Calculated properties

According to r²SCAN, stannite CFTS (T/K = 300) has a lattice thermal conductivity κL of 8.7 W m⁻¹ K⁻¹, a lattice contribution to thermal conductivity in the isotopically pure limit of 8.8 W m⁻¹ K⁻¹, a phonon thermal conductivity κph in grains of size 100 nm of 3.7 W m⁻¹ K⁻¹, a phonon thermal diffusivity of 4.5 mm²/s, a CV/V of 1.92 MJ/(m³ K) and an anharmonic phonon line width in % of frequency (heat-capacity-weighted average) of 2.2.
At the r²SCAN level, tetragonal GdZnAsO (P4/nmm, No. 129) (T/K = 600) shows a κL,a of 3.8 W m⁻¹ K⁻¹, a κ_lat (b axis) of 3.8 W m⁻¹ K⁻¹ and a c-axis phonon thermal conductivity kph of 1.4 W m⁻¹ K⁻¹.
According to r2SCAN+U, orthorhombic iron antimonate (Cmmm, No. 65) (T/K = 300) has a lattice thermal conductivity κL of 29 W m⁻¹ K⁻¹, a lattice contribution to thermal conductivity in the isotopically pure limit of 30 W m⁻¹ K⁻¹, a phonon thermal conductivity κph in grains of size 100 nm of 17 W m⁻¹ K⁻¹, a phonon thermal diffusivity of 11 mm²/s, a CV/V of 2.74 MJ/(m³ K) and an anharmonic phonon line width in % of frequency (heat-capacity-weighted average) of 0.98.
According to r2SCAN+U, monoclinic manganese(III) phosphate (C2/c, No. 15) (T/K = 300) has a κL,a of 10 W m⁻¹ K⁻¹, a κ_lat (b axis) of 9.7 W m⁻¹ K⁻¹ and a c-axis phonon thermal conductivity kph of 6.5 W m⁻¹ K⁻¹.
At the r²SCAN level, trigonal LaScTeO₆ (P3̄1c, No. 163) (T/K = 600) shows a lattice thermal conductivity κL of 3.0 W m⁻¹ K⁻¹, a lattice contribution to thermal conductivity in the isotopically pure limit of 3.0 W m⁻¹ K⁻¹, a phonon thermal conductivity κph in grains of size 100 nm of 2.6 W m⁻¹ K⁻¹, a phonon thermal diffusivity of 1.1 mm²/s, a CV/V of 2.71 MJ/(m³ K) and an anharmonic phonon line width in % of frequency (heat-capacity-weighted average) of 3.0.
According to r²SCAN, orthorhombic Ho(TeO₃)Cl (Pnma, No. 62) (T/K = 600) has a lattice thermal conductivity κL of 0.98 W m⁻¹ K⁻¹, a lattice contribution to thermal conductivity in the isotopically pure limit of 0.98 W m⁻¹ K⁻¹, a phonon thermal conductivity κph in grains of size 100 nm of 0.91 W m⁻¹ K⁻¹, a phonon thermal diffusivity of 0.48 mm²/s, a CV/V of 2.02 MJ/(m³ K) and an anharmonic phonon line width in % of frequency (heat-capacity-weighted average) of 7.7.
At the r2SCAN+rVV10 level, rucklidgeite (PbBi₂Te₄) (R3̄m, No. 166) (T/K = 300) shows a κL,a of 1.5 W m⁻¹ K⁻¹, a κ_lat (b axis) of 1.5 W m⁻¹ K⁻¹ and a c-axis phonon thermal conductivity kph of 0.74 W m⁻¹ K⁻¹.
At the r2SCAN+rVV10 level, AgCd2InS4 (I-42m) (at 300 K) shows a lattice thermal conductivity κL of 1.8 W m⁻¹ K⁻¹, a lattice contribution to thermal conductivity in the isotopically pure limit of 1.8 W m⁻¹ K⁻¹, a phonon thermal conductivity κph in grains of size 100 nm of 1.3 W m⁻¹ K⁻¹, a phonon thermal diffusivity of 1.2 mm²/s, a CV/V of 1.56 MJ/(m³ K) and an anharmonic phonon line width in % of frequency (heat-capacity-weighted average) of 2.2.
At the r²SCAN level, rhombohedral zinc hexafluorozirconate (R3̄, No. 148) (T/K = 300) shows a lattice thermal conductivity κL of 2.8 W m⁻¹ K⁻¹, a lattice contribution to thermal conductivity in the isotopically pure limit of 2.8 W m⁻¹ K⁻¹, a phonon thermal conductivity κph in grains of size 100 nm of 2.5 W m⁻¹ K⁻¹, a phonon thermal diffusivity of 1.2 mm²/s, a CV/V of 2.41 MJ/(m³ K) and an anharmonic phonon line width in % of frequency (heat-capacity-weighted average) of 4.8.
According to r2SCAN+rVV10, Ba4In2Te2Se5 (P4/mbm) (at 300 K) has a κL,a of 1.0 W m⁻¹ K⁻¹, a κ_lat (b axis) of 1.0 W m⁻¹ K⁻¹ and a c-axis phonon thermal conductivity kph of 0.99 W m⁻¹ K⁻¹.
According to r2SCAN+rVV10, monoclinic nickel phosphorus triselenide (C2/m, No. 12) (T/K = 300) has a κL,a of 11 W m⁻¹ K⁻¹, a κ_lat (b axis) of 10 W m⁻¹ K⁻¹ and a c-axis phonon thermal conductivity kph of 2.3 W m⁻¹ K⁻¹.
At the r²SCAN level, orthorhombic Zn₂VN₃ (Cmc2₁, No. 36) (T/K = 600) shows a κL,a of 12 W m⁻¹ K⁻¹, a κ_lat (b axis) of 12 W m⁻¹ K⁻¹ and a c-axis phonon thermal conductivity kph of 13 W m⁻¹ K⁻¹.
According to r2SCAN+U, monoclinic SrFe₃(P₂O₇)₂ (P2₁/c, No. 14) (T/K = 300) has a κL,a of 3.1 W m⁻¹ K⁻¹, a κ_lat (b axis) of 2.6 W m⁻¹ K⁻¹ and a c-axis phonon thermal conductivity kph of 3.1 W m⁻¹ K⁻¹.
According to r²SCAN, BaMo2O4(PO4)2 (P21/c) (at 300 K) has a κL,a of 3.2 W m⁻¹ K⁻¹, a κ_lat (b axis) of 1.8 W m⁻¹ K⁻¹ and a c-axis phonon thermal conductivity kph of 1.8 W m⁻¹ K⁻¹.
According to r2SCAN+U, monoclinic manganese iron cyclotetraphosphate (C2/c, No. 15) (T/K = 300) has a κL,a of 1.0 W m⁻¹ K⁻¹, a κ_lat (b axis) of 1.3 W m⁻¹ K⁻¹ and a c-axis phonon thermal conductivity kph of 1.2 W m⁻¹ K⁻¹.
According to r2SCAN+U, monoclinic BaFe₂(SeO₃)₄ (P2/c, No. 13) (T/K = 300) has a lattice thermal conductivity κL of 1.4 W m⁻¹ K⁻¹, a lattice contribution to thermal conductivity in the isotopically pure limit of 1.4 W m⁻¹ K⁻¹, a phonon thermal conductivity κph in grains of size 100 nm of 1.2 W m⁻¹ K⁻¹, a phonon thermal diffusivity of 0.65 mm²/s, a CV/V of 2.14 MJ/(m³ K) and an anharmonic phonon line width in % of frequency (heat-capacity-weighted average) of 3.1.
At the r2SCAN+rVV10 level, orthorhombic BaSm₂S₄ (Pnma, No. 62) (T/K = 600) shows a κL,a of 0.92 W m⁻¹ K⁻¹, a κ_lat (b axis) of 2.2 W m⁻¹ K⁻¹ and a c-axis phonon thermal conductivity kph of 1.2 W m⁻¹ K⁻¹.
According to r²SCAN, rhombohedral Zn₂Sc₂O₅ (R3m, No. 160) (T/K = 600) has a lattice thermal conductivity κL of 5.1 W m⁻¹ K⁻¹, a lattice contribution to thermal conductivity in the isotopically pure limit of 5.1 W m⁻¹ K⁻¹, a phonon thermal conductivity κph in grains of size 100 nm of 4.1 W m⁻¹ K⁻¹, a phonon thermal diffusivity of 1.6 mm²/s, a CV/V of 3.18 MJ/(m³ K) and an anharmonic phonon line width in % of frequency (heat-capacity-weighted average) of 6.1.
At the r2SCAN+rVV10 level, Sc2Te3 (P21/m) (at 600 K) shows a lattice thermal conductivity κL of 1.7 W m⁻¹ K⁻¹, a lattice contribution to thermal conductivity in the isotopically pure limit of 1.7 W m⁻¹ K⁻¹, a phonon thermal conductivity κph in grains of size 100 nm of 1.3 W m⁻¹ K⁻¹, a phonon thermal diffusivity of 1.2 mm²/s, a CV/V of 1.37 MJ/(m³ K) and an anharmonic phonon line width in % of frequency (heat-capacity-weighted average) of 3.6.
At the r2SCAN+rVV10 level, triclinic Pd(AsF₆)₂ (P1̄, No. 2) (T/K = 300) shows a lattice thermal conductivity κL of 1.3 W m⁻¹ K⁻¹, a lattice contribution to thermal conductivity in the isotopically pure limit of 1.3 W m⁻¹ K⁻¹, a phonon thermal conductivity κph in grains of size 100 nm of 1.1 W m⁻¹ K⁻¹, a phonon thermal diffusivity of 0.49 mm²/s, a CV/V of 2.63 MJ/(m³ K) and an anharmonic phonon line width in % of frequency (heat-capacity-weighted average) of 3.4.
At the r²SCAN level, Ta3Ge (I-4) (at 300 K) (remark: metallic, and in good metals electrons carry most of the heat; the lattice part leaves out scattering by electrons, so may be too high) shows a lattice thermal conductivity κL of 5.6 W m⁻¹ K⁻¹, a lattice contribution to thermal conductivity in the isotopically pure limit of 5.6 W m⁻¹ K⁻¹, a phonon thermal conductivity κph in grains of size 100 nm of 3.2 W m⁻¹ K⁻¹, a phonon thermal diffusivity of 2.5 mm²/s, a CV/V of 2.28 MJ/(m³ K) and an anharmonic phonon line width in % of frequency (heat-capacity-weighted average) of 0.70.
At the r²SCAN level, AgPtIrO6 (P-31c) (at 600 K) (remark: metallic, and in good metals electrons carry most of the heat; the lattice part leaves out scattering by electrons, so may be too high) shows a lattice thermal conductivity κL of 4.6 W m⁻¹ K⁻¹, a lattice contribution to thermal conductivity in the isotopically pure limit of 4.6 W m⁻¹ K⁻¹, a phonon thermal conductivity κph in grains of size 100 nm of 3.7 W m⁻¹ K⁻¹, a phonon thermal diffusivity of 1.4 mm²/s, a CV/V of 3.18 MJ/(m³ K) and an anharmonic phonon line width in % of frequency (heat-capacity-weighted average) of 3.3.
At the r²SCAN level, LaHf2F11 (Ibam) (at 300 K) shows a lattice thermal conductivity κL of 1.1 W m⁻¹ K⁻¹, a lattice contribution to thermal conductivity in the isotopically pure limit of 1.1 W m⁻¹ K⁻¹, a phonon thermal conductivity κph in grains of size 100 nm of 1.0 W m⁻¹ K⁻¹, a phonon thermal diffusivity of 0.48 mm²/s, a CV/V of 2.27 MJ/(m³ K) and an anharmonic phonon line width in % of frequency (heat-capacity-weighted average) of 7.1.
According to r2SCAN+rVV10, tetragonal AgGaSnS₄ (I4̄, No. 82) (T/K = 600) has a κL,a of 1.2 W m⁻¹ K⁻¹, a κ_lat (b axis) of 1.2 W m⁻¹ K⁻¹ and a c-axis phonon thermal conductivity kph of 1.2 W m⁻¹ K⁻¹.
At the r²SCAN level, triclinic BaGeB₂S₆ (P1, No. 1) (T/K = 300) shows a lattice thermal conductivity κL of 3.4 W m⁻¹ K⁻¹, a lattice contribution to thermal conductivity in the isotopically pure limit of 3.4 W m⁻¹ K⁻¹, a phonon thermal conductivity κph in grains of size 100 nm of 2.0 W m⁻¹ K⁻¹, a phonon thermal diffusivity of 2.0 mm²/s, a CV/V of 1.69 MJ/(m³ K) and an anharmonic phonon line width in % of frequency (heat-capacity-weighted average) of 1.2.
At the r2SCAN+U level, trigonal AgNiInF₆ (P3̄1c, No. 163) (T/K = 300) shows a lattice thermal conductivity κL of 1.5 W m⁻¹ K⁻¹, a lattice contribution to thermal conductivity in the isotopically pure limit of 1.5 W m⁻¹ K⁻¹, a phonon thermal conductivity κph in grains of size 100 nm of 1.3 W m⁻¹ K⁻¹, a phonon thermal diffusivity of 0.60 mm²/s, a CV/V of 2.48 MJ/(m³ K) and an anharmonic phonon line width in % of frequency (heat-capacity-weighted average) of 4.1.
According to r²SCAN, hexagonal LuInO₃ (P6₃cm, No. 185) (T/K = 600) has a κL,a of 4.3 W m⁻¹ K⁻¹, a κ_lat (b axis) of 4.3 W m⁻¹ K⁻¹ and a c-axis phonon thermal conductivity kph of 5.2 W m⁻¹ K⁻¹.
According to r²SCAN, tetragonal BaScS₂F (P4/mmm, No. 123) (T/K = 300) has a lattice thermal conductivity κL of 4.6 W m⁻¹ K⁻¹, a lattice contribution to thermal conductivity in the isotopically pure limit of 4.6 W m⁻¹ K⁻¹, a phonon thermal conductivity κph in grains of size 100 nm of 3.7 W m⁻¹ K⁻¹, a phonon thermal diffusivity of 2.6 mm²/s, a CV/V of 1.75 MJ/(m³ K) and an anharmonic phonon line width in % of frequency (heat-capacity-weighted average) of 3.4.
According to r²SCAN, triclinic La₄Bi₂O₉ (P1, No. 1) (T/K = 300) has a lattice thermal conductivity κL of 1.3 W m⁻¹ K⁻¹, a lattice contribution to thermal conductivity in the isotopically pure limit of 1.3 W m⁻¹ K⁻¹, a phonon thermal conductivity κph in grains of size 100 nm of 1.1 W m⁻¹ K⁻¹, a phonon thermal diffusivity of 0.74 mm²/s, a CV/V of 1.79 MJ/(m³ K) and an anharmonic phonon line width in % of frequency (heat-capacity-weighted average) of 5.5.
According to r2SCAN+rVV10, CaY2Te4 (Imma) (at 600 K) has a lattice thermal conductivity κL of 1.8 W m⁻¹ K⁻¹, a lattice contribution to thermal conductivity in the isotopically pure limit of 1.8 W m⁻¹ K⁻¹, a phonon thermal conductivity κph in grains of size 100 nm of 1.3 W m⁻¹ K⁻¹, a phonon thermal diffusivity of 1.5 mm²/s, a CV/V of 1.21 MJ/(m³ K) and an anharmonic phonon line width in % of frequency (heat-capacity-weighted average) of 2.8.
According to r²SCAN, orthorhombic Dy₂TiO₅ (T/K = 600) has a lattice thermal conductivity κL of 3.9 W m⁻¹ K⁻¹, a lattice contribution to thermal conductivity in the isotopically pure limit of 3.9 W m⁻¹ K⁻¹, a phonon thermal conductivity κph in grains of size 100 nm of 2.9 W m⁻¹ K⁻¹, a phonon thermal diffusivity of 1.4 mm²/s, a CV/V of 2.88 MJ/(m³ K) and an anharmonic phonon line width in % of frequency (heat-capacity-weighted average) of 4.6.
At the r²SCAN level, orthorhombic ZnMnInS₄ (Imma, No. 74) (T/K = 600) (remark: metallic, and in good metals electrons carry most of the heat; the lattice part leaves out scattering by electrons, so may be too high) shows a lattice thermal conductivity κL of 2.4 W m⁻¹ K⁻¹, a lattice contribution to thermal conductivity in the isotopically pure limit of 2.4 W m⁻¹ K⁻¹, a phonon thermal conductivity κph in grains of size 100 nm of 1.7 W m⁻¹ K⁻¹, a phonon thermal diffusivity of 1.2 mm²/s, a CV/V of 2.02 MJ/(m³ K) and an anharmonic phonon line width in % of frequency (heat-capacity-weighted average) of 6.2.